Simulation summary

SiHI2 adsorbed on the mixed nickel/silicon-terminated (111) face of NiSi already carrying 7.8 nickel adatoms per square nanometer, 1.16 nm² cell by rev-vdW-DF2 (remark: an adsorbate has partly split; an adsorbed state may be short-lived) => d_min(I–Ni), adsorbate I to surface Ni 2.52 angstrom, d_min(Si–Ni), adsorbate Si to surface Ni 2.18 angstrom, longest I-Si bond length in the adsorbate 3.00 angstrom, Si–H bond length in the adsorbate 1.50 angstrom